First-principles data

Calculations on the reaction Ru(tmm)(CO)3* → Ru(CO)3* + tmm* on Ru(0001) precovered with 10.1 O per nm² (1.59 nm² cell, tmm: trimethylenemethane) with rev-vdW-DF2 (remark: this method missed its lab check on clean surfaces' barriers; the barrier may be far too high, as the path may not begin at the reactant's lowest pose; DFT didn't follow the whole path; the clean surface's value is doubtful; it binds differently on the clean surface) yield a change in transition-state energy from the clean surface, with both energies relative to the gas of 3.30 eV.
With rev-vdW-DF2, we obtain for dissociation of adsorbed C₂H₂ into 2 adsorbed CH on Rh(111) at a Si precoverage of 15.9 nm⁻² (A = 1.01 nm²) (remark: this method missed its lab check on clean surfaces' barriers; the clean surface's value is doubtful) a change in transition-state energy from the clean surface, with both energies relative to the gas of 1.13 eV.
Calculations on MoOCl₄* → MoOCl₃* + Cl* on Mo(110) already carrying 14.3 × 10¹⁴ Zn adatoms/cm² (A = 1.12 nm²) with RPBE//rev-vdW-DF2 (remark: DFT didn't follow the whole path; it binds differently on the clean surface; the clean surface's value is doubtful) yield a change in transition-state energy from the clean surface, with both energies relative to the gas of 3.40 eV.
Calculations on the reaction Ir(MeCp)(cod)* → Ir(cod)* + (MeCp)* on Ir(111) precovered with 0.6 (MeCp) per nm² (1.61 nm² cell, cod: 1,5-cyclooctadiene) with r²SCAN+rVV10//rev-vdW-DF2 (remark: the same calculation in rev-vdW-DF2 missed its lab check on clean surfaces' barriers; the saddle is mainly another motion than the bond's breaking; it binds differently on the clean surface; the clean surface's value is doubtful) yield a change in transition-state energy from the clean surface, with both energies relative to the gas of 0.33 eV.